Computed values

Crystal & Symmetry & Case & Method & Surface energy σ [J m-2] \\
\hline
Al2Si2O7 & C2/c, #15 & (001) facet, slab thickness = 8.8 Å & DFT (PBEsol) & 1.49 \\